Simulation summary

SOGGA gives niobium replacing hafnium in Al2Pt4HfSc (P-6m2) (1 in every 4 substituted) a near-Fermi-level density of states (DOS, window half-width ≈ 0.4 eV) of 0.491 states/eV per atom.